## BaMg$_5$Hg$_2$ (space group Immm)
MACE-MPA-0 (machine-learned potential) results
E$_{form}$: -0.2 eV atom⁻¹

## Fe$_5$Co$_6$Ga (space group Immm)
r²SCAN results
E$_{form}$: -0.3 eV atom⁻¹

## Hf$_2$NbB$_4$ (space group Immm)
PET-MAD-S 1.6 (machine-learned potential) results
E$_{form}$: -0.9 eV atom⁻¹

## Hg$_5$Se$_4$Te (space group Immm)
r²SCAN results
E$_{form}$: -0.1 eV atom⁻¹

## Ba6MgHg (space group I4/mmm)
HSE results
E$_{form}$: -0.1 eV atom⁻¹

## Cu$_3$AgGa$_5$ (space group I$\bar{4}$m2)
PET-OMAD-S (machine-learned potential) results
E$_{form}$: 0.0 eV atom⁻¹

## Pd$_3$NiGe$_4$ (space group Pm)
DFT-LDA results
remark: doubtful: it includes the strain energy of another functional's geometry
E$_{form}$: -0.4 eV atom⁻¹

## CrS2 (space group Fmm2)
DFT-LDA results
remark: doubtful: it includes the strain energy of another functional's geometry
E$_{form}$: -0.9 eV atom⁻¹